First-principles data

## ReW2MoO12 in P4mm
r2SCAN meta-GGA results
remark: doubtful: it includes the strain energy of another functional's geometry
mixing enthalpy with respect to P4mm W₃MoO₁₂ and P4mm Re₃MoO₁₂: 12.09 meV per atom